First-principles data

Formula & Space group & Case & Theory & Remark & Result \\
\hline
niobium diphosphide & No. 71 & - & r²SCAN & - & average DOS within approximately ±0.2 eV of the Fermi level 0.146 states/eV per atom; Drude plasma energy ħω_p averaged over directions 1.925 eV; orientationally averaged ρλ figure of merit 58.43 10⁻¹⁶ Ω m² \\
Re$_{4}$TiSc & No. 216 & constrained to the ScTiMn$_{4}$ lattice & MS1 & - & average DOS within approximately ±0.2 eV of the Fermi level 0.768 states/eV per atom \\
Cd$_{4}$ScZr$_{3}$ & No. 107 & - & rVV10 & - & average DOS within approximately ±0.2 eV of the Fermi level 0.617 states/eV per atom \\
VB2 & R-3m & -0.8% uniaxial strain along [0001] & WC & - & average DOS within approximately ±0.2 eV of the Fermi level 0.195 states/eV per atom \\
monoclinic ZrTaGe2Si2 & #12 & - & AM05 & - & average DOS within approximately ±0.2 eV of the Fermi level 0.499 states/eV per atom \\
AlCr$_{3}$ & No. 225 & constrained to the Co$_{3}$Al lattice & r2SCAN+rVV10 & doubtful & average DOS within approximately ±0.2 eV of the Fermi level 0.199 states/eV per atom; mean Fermi velocity ⟨v$_{F}$⟩ 2.929 10⁵ m/s; spin polarization P close to the Fermi level -67.46 %; largest local magnetic moment (spin contribution) 2.202 μ_B \\
MoTiGe$_{2}$Si$_{2}$ & No. 5 & - & HSE & - & average DOS within approximately ±0.2 eV of the Fermi level 0.225 states/eV per atom \\
In$_{4}$NP$_{3}$ & No. 160 & +3% isotropic strain within the (0001) plane & BEEF-vdW & doubtful: the average over energy may be far from the value at the Fermi level itself, and can even change the other way & average DOS within approximately ±0.2 eV of the Fermi level 0.056 states/eV per atom \\
WCu & Pmmn & - & GGA-PBEsol & - & average DOS within approximately ±0.2 eV of the Fermi level 0.443 states/eV per atom; mean Fermi velocity ⟨v$_{F}$⟩ 5.150 10⁵ m/s; Drude plasma energy ħω_p averaged over directions 5.366 eV; orientationally averaged ρλ figure of merit 10.46 10⁻¹⁶ Ω m² \\
zirconium monosulfide & No. 129 & -1.6% isotropic strain within the (110) plane & r²SCAN & - & average DOS within approximately ±0.2 eV of the Fermi level 0.631 states/eV per atom; strain energy E$_{s}$ 9.310 meV atom⁻¹; mean biaxial stress (tension positive) -5.413 GPa \\
GaRh & No. 221 & constrained to the CoGa lattice & GGA-PBEsol & - & average DOS within approximately ±0.2 eV of the Fermi level 0.310 states/eV per atom; mean Fermi velocity ⟨v$_{F}$⟩ 5.756 10⁵ m/s; Drude plasma energy ħω_p averaged over directions 5.846 eV; orientationally averaged ρλ figure of merit 12.86 10⁻¹⁶ Ω m² \\
Al$_{2}$In$_{3}$N$_{2}$As$_{3}$ & No. 160 & - & OFR2 & - & average DOS within approximately ±0.2 eV of the Fermi level 0.139 states/eV per atom \\